Simulation summary

We ran DFT-r2SCAN on Cu2GeSSe2 in Cm and found that its density of states within about 0.4 eV of the Fermi level is 0.221 states/eV per atom.
When C15 YbFe2 is calculated with MVS (remark: 4f moments left out), the density of states within about 0.4 eV of the Fermi level is 1.065 states/eV per atom, the spin polarisation near the Fermi level is -68.56 % and the largest spin moment on one atom is 2.470 μB.
When Sn_As in tetragonal Ga3PAsSb in P-4m2 (sublattice concentration 1/4) is calculated with DFT-r2SCAN, the lattice constant a is 4.068 Å, the lattice constant c is 17.60 Å, the mean distance from the doped site to its 4 nearest neighbours is 2.589 Å and the change in volume per atom is 2.061 %.
We ran DFT-HSE06 on Re_Ta in D022 tantalum trialuminide in I4/mmm (sublattice concentration 1/9) and found that its density of states within about 0.4 eV of the Fermi level is 0.180 states/eV per atom.
When As_Se (next to 6 Pb) in orthorhombic Pb3SnS2Se2 in Pmm2 (sublattice concentration 1/8) is calculated with DFT-HSE06, the calculated widest gap near the Fermi level is 0.240 eV and the calculated gap between filled and empty levels is 0.000 eV.
When Vac_Al× (site 3 of 3) in tetragonal Zr2NiAl8 in P4/mmm (periodic cell with 44 atoms) is calculated with DFT-PBEsol, the density of states within about 0.4 eV of the Fermi level is 0.375 states/eV per atom.
When MoReS3Te in Pm is calculated with DFT-r2SCAN, the density of states within about 0.4 eV of the Fermi level is 0.577 states/eV per atom.
When the (100) monoclinic CuIrS2 surface in C2/m (t_film = 11.7 Å) is calculated with BLYP (remark: doubtful: it includes the strain energy of another functional's geometry), the surface energy is 0.7 J/m².
When tetragonal Sr2VInAl2S8 in P-42m is calculated with HISS (remark: doubtful), the electron effective mass is 7.29 electron masses.
When the (100) monoclinic K2HOBr surface in P2_1/m (t_film = 6.3 Å) is calculated with PBE0@PBE, the electron affinity is 0.7 eV.
We ran DFT-r2SCAN on the (110) cubic NbCr surface in Pm-3m (t_film = 8.7 Å) and found that its work function is 4.5 eV.
When a (001) film of ZrS2 (zirconium(IV) sulfide) (roughly 13 angstroms thick) is calculated with TASK, the ionization energy is 6.0 eV.
We ran DFT-r2SCAN on the (100) tetragonal Zr2MoGe2 surface in P4/mbm (t_film = 10.2 Å) and found that its surface energy is 2.4 J/m².
We ran v2-sregTM on a (0001) film of Mg4IrCu2 (thickness t ≈ 14 Å (ordered-cell indices), In substitution at the outermost Mg sites) (remark: doubtful) and found that its work function is 4.4 eV.
When Mo_V in orthorhombic VCrB2 in Amm2 (sublattice concentration 1/7) is calculated with r2SCAN+SOC, the density of states within about 0.4 eV of the Fermi level is 0.510 states/eV per atom.
We ran B3LYP on P_O (site 3 of 3) in monoclinic Na2TeO3 (disodium tellurite) in P2_1/c (sublattice concentration 1/24) and found that its calculated widest gap near the Fermi level is 2.261 eV, its calculated gap between filled and empty levels is 1.937 eV, its net spin moment of the cell is 1 μB and its largest spin moment on one atom is 0.488 μB.
When Sc4SbTeS2 in P2/m is calculated with DFT-PBEsol, the formation energy is -1.5 eV per atom.
We ran DFT (LDA) on orthorhombic Sr3InAlSi2 in Imm2 (remark: doubtful: it includes the strain energy of another functional's geometry) and found that its formation energy is -0.5 eV per atom.
We ran N12 on monoclinic Ga5AlP4As2 in Pm (remark: doubtful: it includes the strain energy of another functional's geometry) and found that its formation energy is -0.4 eV per atom.
We ran DFT-HSE06 on monoclinic Fe2AsPSe2 in P2_1 and found that its mean distance from P to its 4 nearest neighbours is 2.341 Å and its mean distance from As to its 4 nearest neighbours is 2.376 Å.
We ran DFT-HSE06 on the (110) cubic La2CrGa6 surface in Fm-3m (t_film = 6.3 Å) (remark: not the ground state) and found that its density of states within about 0.2 eV of the Fermi level is 0.388 states/eV per atom, its spin polarisation near the Fermi level is 1.66 % and its largest spin moment on one atom is 3.974 μB.
We ran optB86b-vdW on the (100) surface of Li2PbGeSe4 in I-42m (10.3 Å film) and found that its ionization energy is 6.0 eV.
When the (111) AuCu3-type YbIn3 surface (t_film = 5.3 Å) is calculated with HISS (remark: doubtful), the density of states within about 0.2 eV of the Fermi level is 0.276 states/eV per atom.
We ran BEEF-vdW on S_I (site 2 of 2) in orthorhombic InSnI3 in Cmcm (sublattice concentration 1/18) and found that its net spin moment of the cell is 1 μB and its largest spin moment on one atom is 0.283 μB.